Calculated properties

| Crystal | System | Theory | Remark | Result |
|---|---|---|---|---|
| amorphous Si3N4 with 4.3 NH2 and 4.3 NH per nm² | reaction NH2* + H2O2 → OOH* + NH3 (surface group's replacement), 1.16 nm² cell | HSE06-D3(BJ)//r2SCAN+rVV10 | not checked against measurements; its edge-sharing tetrahedra may be unusually reactive; one patch of a glass that a learned potential made | activation energy, taken as the largest minimum-to-saddle rise 1.27 eV; ΔE<sub>TS</sub> (vs. separated reactants) 0.29 eV; ΔE‡_rev, largest minimum-to-saddle increase 0.97 eV |
| slab of Ge(110) whose top-layer atoms are each capped with one H | etch step (*Ge)(*GeH)GeBr2 + HBr(g) → (*Ge)GeBr3 + *GeH2 (HBr breaking the Ge-Ge chain bond; once the site has reacted with 1 HBr), 1.36 nm² surface cell | rev-vdW-DF2//r2SCAN+rVV10 | r2SCAN+rVV10 missed its lab check on barriers; other bonds change too | activation energy E<sub>a</sub> with respect to the adsorbed reactant state 0.73 eV; ΔE<sub>TS</sub> vs. isolated reactants 0.48 eV; reverse barrier 0.86 eV; overall E<sub>a</sub> (max. rise from any state to a later state) 0.73 eV |
| hydroxylated α-cristobalite SiO<sub>2</sub>(101) with 4.9 single silanols per nm² | reaction O-H* + O-WF5* → (O)2WF4* + HF (later ligand exchange; following O-H* + WF6 → O-WF5* + HF; the grafted W is bonded to one O of the surface), 1.63 nm² surface cell | HSE06-D3(BJ)//r2SCAN+rVV10 | r2SCAN+rVV10 missed its lab check on barriers | E<sub>a</sub> 1.40 eV; energy barrier of the reverse surface reaction, from adsorbed products 0.43 eV |
| OH/H-terminated Si<sub>0.5</sub>Ge<sub>0.5</sub>(100) (OH on Si and H on Ge in each dimer, alternating sides of the row) | etch step (*Ge)2(*GeH)Si(OH) + H2O(g) + H2O(g) → (*Ge)(*GeH)Si(OH)2 + *GeH + H2O(g) (H2O breaking the Si-Ge back bond, with a second H2O as the proton's relay), cleavage of the 2.39 Å bond of the Si initially coordinated by O at 1.66 Å and Ge at 2.39, 2.39 and 2.46 Å, cell area 1.22 nm² | RPBE//r2SCAN+rVV10 | r2SCAN+rVV10 missed its lab check on barriers; one random arrangement of the alloy | activation energy E<sub>a</sub> with respect to the adsorbed reactant state 1.84 eV; ΔE<sub>TS</sub> vs. isolated reactants 1.27 eV; backward activation energy E<sub>a</sub>,b (adsorbed products as reference) 1.11 eV |
| otherwise H-covered Si(110) | reaction SnH3* + H* → SnH2* + H2(g) (elimination from an adsorbed fragment; the group's H leaves with the other site's H) at two bonded surface atoms (Si-SnH3 and Si-H), 1.25 nm² cell | rev-vdW-DF2//r2SCAN+rVV10 | not checked against measurements | E<sub>a</sub> 1.68 eV |
| low-k organosilicate glass (SiCOH) with a 1:3 CH3:Si ratio (Si<sub>30</sub>C<sub>10</sub>O<sub>55</sub>H<sub>30</sub> supercell) | reaction Si-CH3 + H2S → Si-SH + CH4 of one molecule with one Si-CH3 bond, for the bond with the lowest-energy transition state found | r2SCAN+rVV10 | barely checked against measurements; the glass is a bond-switching model; probably about 0.2 eV too low, to judge by coupled cluster on molecules | activation energy E<sub>a</sub> from the lowest-energy pre-reaction state at the bond 2.42 eV |
| hydroxylated α-Al<sub>2</sub>O<sub>3</sub> (0001) with a bridging OH density of 15.3 nm⁻² | reaction O-H* + O-B(OH)2* → (O)2B(OH)* + H2O (condensation; following O-H* + BCl3 → O-BCl2* + HCl and then O-BCl2* + H2O → O-BCl(OH)* + HCl and then O-BCl(OH)* + H2O → O-B(OH)2* + HCl; the grafted B is bonded to one O of the surface), 1.37 nm² supercell | HSE06-D3(BJ)//r2SCAN+rVV10 | not checked against measurements | E<sub>a</sub> 1.73 eV; reverse energy barrier from the product state before desorption 0.41 eV |
| non-crystalline AlOF | ligand transfer F* + AlCl2(CH3) → Cl* + AlFCl(CH3), which hands Cl to a top Al atom (originally bonded to 4 F and 2 O), 1.39 nm² surface cell | rev-vdW-DF2//r2SCAN+rVV10 | r2SCAN+rVV10 missed its lab check on barriers; a lower path may exist; one site of one small amorphous model; the barrier may be largely the molecule's release from another site; the starting site has a lower form | energy barrier from the adsorbed state 1.38 eV; ΔE<sub>TS</sub> (relative to the separated reactants) -0.01 eV; transition-state energy relative to the adsorbed products 1.04 eV |
| fluorinated wz-ZnO(10-10), 11.9 F nm⁻² | ligand transfer F* + CH3COCl → Cl* + CH3COF, which hands Cl to a top Zn atom (originally bonded to 4 F and 1 O), 1.34 nm² surface cell | r2SCAN+rVV10 | this method missed its lab check on barriers; a higher saddle may lie on the way; other bonds change too; the barrier may be largely the molecule's release from another site; the surface is metastable, as it has a lower form | energy barrier from the adsorbed state 0.22 eV |
| fluorinated rutile SnO<sub>2</sub> (110) facet with 9.3 × 10¹⁴ F atoms/cm² | ligand transfer F* + SiHCl(CH3)2 → Cl* + SiHF(CH3)2, which hands Cl to a top Sn atom (originally bonded to 5 O and 1 F), 1.29 nm² surface cell | rev-vdW-DF2//r2SCAN+rVV10 | r2SCAN+rVV10 missed its lab check on barriers; a lower path may exist; sensitive to the slab's thickness | energy barrier from the adsorbed state 1.08 eV; ΔE<sub>TS</sub> (relative to the separated reactants) 0.62 eV; transition-state energy relative to the adsorbed products 1.64 eV; maximum energy climb along the path through desorption, from any state to a later one 1.08 eV |
| adsorbate-free InAs(110) | reaction H2 → H* + H* (dissociative adsorption), 1.57 nm² surface cell | ωB97M-V//r2SCAN+rVV10 | r2SCAN+rVV10 missed its lab check on barriers | energy barrier measured from the adsorbed state 1.73 eV; energy of the transition state above the separated reactants 1.62 eV; reverse barrier 1.28 eV; energetic span of the reaction path (largest rise from any state to a later one) 1.73 eV |